rhombohedral B2O2S in R32
functional: r2SCAN+rVV10
net magnetic moment μ: 0.00 μB per atom

K6Ag6BrF23 in Cm
functional: r2SCAN meta-GGA
net magnetic moment μ: 0.00 μB per atom

triclinic RuCu3Si3 in P1
functional: r2SCAN meta-GGA
net magnetic moment μ: 0.00 μB per atom

trigonal ZrMnBe2B2 in P-3m1
functional: r2SCAN meta-GGA
net magnetic moment μ: 0.37 μB per atom

TaV2C2 in C2/m
functional: r2SCAN meta-GGA
net magnetic moment μ: 0.00 μB per atom

orthorhombic BaAuGaO4 in Pnna
functional: r2SCAN meta-GGA
net magnetic moment μ: 0.00 μB per atom

triclinic Nb2SeO6 in P1
functional: r2SCAN+rVV10
net magnetic moment μ: 0.00 μB per atom

tetragonal Mg5Se3 in P4/nmm
functional: r2SCAN+rVV10
net magnetic moment μ: 0.00 μB per atom

Cr2RuSb6 in I4/mcm
functional: r2SCAN+rVV10
remark: the magnetic order is undecided
net magnetic moment μ: 0.80 μB per atom

orthorhombic LiMnC in Pbcm
functional: r2SCAN meta-GGA
net magnetic moment μ: 0.00 μB per atom

LaCu2InO5 in I4/mcm
functional: r2SCAN meta-GGA
net magnetic moment μ: 0.00 μB per atom

tetragonal W4B in I-4m2
functional: r2SCAN meta-GGA
net magnetic moment μ: 0.00 μB per atom

elpasolite Rb2NaAlF6 in Fm-3m
functional: r2SCAN meta-GGA
net magnetic moment μ: 0.00 μB per atom

carbon dioxide-V
functional: optB86b-vdW
net magnetic moment μ: 0.00 μB per atom

monoclinic La2PtSe4 in P21/c
functional: r2SCAN+rVV10
net magnetic moment μ: 0.00 μB per atom

TiGeMoS4 in P3m1
functional: r2SCAN+rVV10
net magnetic moment μ: 0.00 μB per atom

monoclinic Sr2Sb2Te3 in C2/c
functional: rev-vdW-DF2
net magnetic moment μ: 0.00 μB per atom

Bi2IrO5 in C2/c
functional: r2SCAN meta-GGA
net magnetic moment μ: 0.00 μB per atom

Fe3CoB3 in Pnma
functional: r2SCAN meta-GGA
remark: the magnetic order is undecided
net magnetic moment μ: 1.01 μB per atom

tetragonal SrMn2As2 in I4/mmm
functional: r2SCANh
net magnetic moment μ: 0.00 μB per atom

triclinic Ba2BiCoO5 in P-1
functional: r2SCAN+U
net magnetic moment μ: 0.00 μB per atom

rhombohedral Ti2V3P5 in R-3m
functional: r2SCAN+rVV10
net magnetic moment μ: 0.00 μB per atom

trigonal ZnNiFeGaO5 in P3m1
functional: r2SCAN+U
net magnetic moment μ: 0.22 μB per atom

monoclinic Na13Sn4TcO18 in C2
functional: r2SCAN+rVV10
net magnetic moment μ: 0.00 μB per atom